Computed values

Ir(111) (clean), band of the skeletal bend at N bonded to two C and two Ir (mixed with the skeletal bend at Ir bonded to 9 Ir and N; the 3rd highest in wavenumber of 3 such; one mode per cell) at the reacting site before the step SiMe3* → SiMe2* + Me* (earlier: SiMe3(NMe2) dissociates at its bond to NMe2), supercell cross-section 1.0 nm² | GGA-PBEsol (remark: such values missed their lab check in r2SCAN+rVV10) | harmonic wavenumber 332 cm-1
3C-SiC(001)-2×1 with the rest of the surface covered by H, reaction SiH2Cl2(g) → SiHCl2* + H* (dissociative adsorption) at the two atoms of one dimer (bare Si and bare Si), periodic surface cell, 1.52 nm² | r2SCAN+rVV10 | zero-point correction to the activation barrier (from the adsorbed state) -0.01 eV | zero-point correction to the transition-state energy (relative to the separated reactants) 0.01 eV | zero-point correction to the adsorption energy before reaction 0.02 eV | zero-point correction to the reaction energy (from the separated reactants to the product) 0.07 eV
hexagonal La2O3 in P-3m1, Si on La's site, net spin 1 μB at charge 0 and 0 μB at charge -1, in a metastable form at charge 0 | HISS (remark: one charge is never the lowest (negative U); this method missed its lab check) | transition level above valence band (0/-1) 4.27 eV | transition level below conduction band (0/-1) 1.63 eV
p(2×2) buckled-dimer reconstruction of clean Ge(100), band of the symmetric Si-C stretch of CH3 bonded to Si (one mode per cell) at the reacting site after the step SiMe3(NMe2) → SiMe3* + NMe2*, supercell cross-section 1.3 nm² | r2SCAN+rVV10 (remark: the product may have lower forms) | harmonic wavenumber 620 cm-1 | harmonic wavenumber with D in place of H 556 cm-1
hexagonal gallium nitride, Rh substituting for Ga (RhGa), charge -1, spin 3/2, about C3v symmetry, nucleus: Ga with 4 N at 1.90 to 1.96 Å, 3.2 Å from the atom with the most spin, mean of 3 alike | r2SCAN on HSE06 geometries | quadrupole coupling eQVzz/h of ⁶⁹Ga -10.8 MHz | net spin on the atom (in its Voronoi cell) 0.007 electrons
α-cristobalite SiO2(101) with 4.9 single silanols per nm², Cu atom (in CuH3N2; bonded to N, and to O of the surface) of the adsorbed product of the step O-Cu(hfac)* + N2H4 → O-Cu(NHNH2)* + Hhfac (earlier: Cu(hfac)2 binds at O-H and loses hfac as Hhfac), coverage 0.61 per nm² | PBEsol ΔSCF on r2SCAN+rVV10 geometries (remark: not checked against measurements; the product may have lower forms; less sure for a transition metal in a compound) | core-level Cu 2p3/2 binding-energy shift (relative to Cu bonded to 2 O and 2 C in gaseous Cu(hfac)(vtms)) -0.55 eV
w-Al₀.₆₇Sc₀.₃₃N(0001) capacitor (Pt(111) electrodes, shorted, V = 0), 8 cation planes thick, ordered alloy with zigzag chains of the rarer cation, fcc Pt strained to fit the film, abrupt single-domain model, polarized from bottom to top, with one N vacancy in the outermost layer at the bottom interface, one per 55 Å², neutral cell | r2SCAN+rVV10 (remark: not checked against measurements) | vacancy formation energy (relative to N2 at 0 K, uncorrected) 1.19 eV | number of electrons that the defect gives the bottom electrode's own atoms (Bader) 1.50 | number of electrons that the defect gives the top electrode's own atoms (Bader) 0.02
hafnium oxide in #29, C–Mg defect pair (CO–MgHf), charge +1, spin 1/2, on the O site with 3 Hf at a mean 2.10 Å, about C1 symmetry, nucleus: Hf with 7 O at 2.10 to 2.29 Å, 2.99 Å from the atom with the most spin | DD-PBE0 on HSE06 geometries (remark: the electron may be partly the host's own; the isotropic part lacks core polarization) | isotropic ¹⁷⁷Hf hyperfine coupling a 37.5 MHz | axial ¹⁷⁷Hf hyperfine coupling b (A∥ = a + 2b) 1.98 MHz
ruthenium in #194, shear plane (0001), shear direction [21̄1̄0], remaining stresses zero | r²SCAN (remark: past the first instability in r2SCAN) | strain energy (at 10.5% shear strain) 84.6 meV/atom | strain energy (at 14% shear strain) 139.0 meV/atom | strain energy (at 15.9% shear strain) 169.9 meV/atom | strain energy (at 17.5% shear strain) 196.6 meV/atom | strain energy (at 18.4% shear strain) 210.8 meV/atom | strain energy (at 19.2% shear strain) 224.7 meV/atom
aqueous [Cr(C2O4)2(H2O)2]⁻, octahedral, quartet, ligand bound by 4 carboxyl O; ligand, in any protonation state: oxalate | ωB97M-V/SMD//B3LYP-D4 with no outer waters (remark: a structure keeps a stray imaginary mode) | HOMO energy -9.900 eV | LUMO energy (may be a diffuse state) 0.654 eV | continuum solvation energy -399.9 kJ/mol | dipole moment (about the center of mass) 20.32 D
clean rutile SnO₂(110) surface with 3.1 H nm⁻² adsorbed, 1.29 nm^2 surface supercell | r2SCAN+rVV10 (remark: a rebuilt layer, which a real surface needn't reach; electrons probably enter the slab's conduction band, so it's sensitive to the cell and method; sensitive to the slab's thickness) | number of broken back bonds in the cell 3
reaction Rh(acac)(CO)2(g) + 3 HCOOH(g) → Rh(s) + 10 CO(g) + 13/2 H2(g), acac: acetylacetonate | ωB97M-V with measured sublimation enthalpies (remark: this method missed its lab check) | reaction enthalpy at 298 K 7.04 eV
diamond cubic silicon in #227, In–Pt defect pair (InSi–PtSi), charge 0, spin 1/2, about Cs symmetry, nucleus: Si with 3 Si at 2.32 to 2.34 Å and 1 In at 2.54 Å, 6.22 Å from the atom with the most spin | r2SCAN on HSE06 geometries (remark: the isotropic part lacks core polarization) | isotropic ²⁹Si hyperfine coupling a -24.0 MHz | axial ²⁹Si hyperfine coupling b (A∥ = a + 2b) -7.09 MHz
dimolybdenum carbide in #60, one B atom captured by the Mo monovacancy, B coordinated by 1 C and 4 Mo, vacancy formation energy included, B from B₂H₆ releasing H₂, removed Mo referenced to elemental Mo | RPBE on rescaled r2SCAN geometries (remark: not checked against measurements) | solution energy (without zero-point energy) 2.46 eV | solution energy (with zero-point energy from r2SCAN) 2.13 eV
amorphous In-Ga-Zn oxide (In:Ga:Zn = 1:2:1), O atom (neighbours In at 2.07 Å (which has 5 O), In at 2.09 Å (6 O), In at 2.12 Å (6 O)), defect-free, quenched sample 6, 1 eV broadening, energy scale calibrated to ZnO's measured peak | r2SCAN with half a core hole (remark: not checked against measurements; a learned potential made the glass) | peak cross-section of the O K-edge absorption (1st of 2 peaks) 1.06 Mb | peak cross-section of the O K-edge absorption (2nd of 2 peaks) 0.88 Mb
a-InGaO (In:Ga = 1:5), Ga atom (bonded to 5 O at 1.82 to 2.34 Å), defect-free, melt-quenched sample 4 | LAK on r2SCAN geometries (remark: such values missed their lab check; a learned potential made the glass; the sign means little, as η is near 1) | quadrupole coupling C_Q of ⁷¹Ga 28.8 MHz
amorphous In2O3, O atom (bonded to 4 In at 2.14 to 2.21 Å), defect-free, quenched sample 5 | LAK on r2SCAN geometries (remark: such values missed their lab check; a learned potential made the glass) | quadrupole coupling C_Q of ¹⁷O 1.45 MHz
a-InGaO (In:Ga = 1:1), Ga atom (neighbours O at 1.86, 1.87 and 1.90 Å; H at 1.61 Å; nearest metal Ga at 3.18 Å; 1.61 Å from the defect) at an O vacancy holding one H (charge +1; as H on metal; the missing O was bonded to 3 In and 1 Ga; nearest metals Ga at 1.9 Å, In at 2.3 Å, In at 2.6 Å, In at 2.7 Å and Ga at 3.6 Å) | LAK on r2SCAN geometries (remark: such values missed their lab check; a learned potential made the glass) | quadrupole coupling C_Q of ⁷¹Ga 13.5 MHz | field-gradient asymmetry η 0.47
Ge(001)–Al₂O₃ interface, added N atom (bonded to 3 Ge at 1.90 to 1.92 Å; 1.2 Å into the Ge from the interface) at a Ge dangling bond (backed by three Ge) with N in place of the Ge (charge -2; 1.2 Å into the Ge from the interface) in a stack | PBEsol ΔSCF on HSE06 geometries (remark: atoms' shifts narrowly missed their lab check; one small model of the interface) | core-level N 1s binding energy (from the valence band maximum of Ge, calibrated to one measured line) 396.82 eV
amorphous Ga-Zn oxide (Ga:Zn = 1:1), Ga atom (neighbours O at 1.85, 1.88, 1.92 and 2.19 Å; H at 1.61 Å; nearest metal Ga at 2.86 Å; 1.61 Å from the defect) at an O vacancy holding two H (charge 0; as two H on metals; the missing O was bonded to 2 Ga and 1 Zn; nearest metals Ga at 1.8 Å, Ga at 1.9 Å, Zn at 2.4 Å, Zn at 2.6 Å and Ga at 3.4 Å) | r²SCAN (remark: not checked against measurements; a learned potential made the glass; includes a lasting rearrangement of the glass; with the core hole its sign may differ) | initial-state Ga 1s binding-energy shift (relative to its element's mean in the defect-free film) 0.20 eV | initial-state Ga 1s binding-energy shift (relative to the same atom without the defect) 0.08 eV
gas-phase ion-pair formation e⁻ + BMe2(tBu) → BMe(tBu)⁺ + CH3⁻ + e⁻ | ωB97M-V//ωB97X-D3(BJ) (remark: not checked against measurements) | thermochemical threshold energy at 0 K 10.07 eV
O vacancy with 2 N in place of 2 O beside it near the interface of amorphous Al2O3 on β-Ga2O3(-201), interface 1, 1.1 Å deep in β-Ga₂O₃ | HISS (remark: one site in one model; involves a charge at which two N have bonded as N2 or its anion; the defect moves or rebonds away from this site; includes a wider rearrangement of the stack; a broken-symmetry spin state; the same calculation in HSE06 missed its lab check) | transition level above valence band of β-Ga2O3 (+6/+2) 2.34 eV | transition level above valence band of β-Ga2O3 (+4/+2) 2.28 eV
amorphous InGaZnO4 with 6.9 OH per nm², band of the antisymmetric Si-O stretch of O bonded to Ga and Si (one mode per cell) at the reacting site after the step O-H* + O-Si(SiCl3)Cl2* → (O)2Si(SiCl3)Cl* + HCl (earlier: Si2Cl6 binds at O-H and loses Cl as HCl; SiCl3 = trichlorosilyl), 1.2 nm² cell | rev-vdW-DF2 (remark: not checked against measurements; one small patch, and a learned potential made the glass; the product may have lower forms) | infrared intensity (per cell, field normal to the surface) 4.9 km/mol
one Sr atom on free-standing monolayer 1H-MoTe2 with O in place of one Te of the upper face, where it lands from below | r2SCAN+rVV10 (remark: this method missed its lab check) | height above the sheet's mid-plane -4.23 Å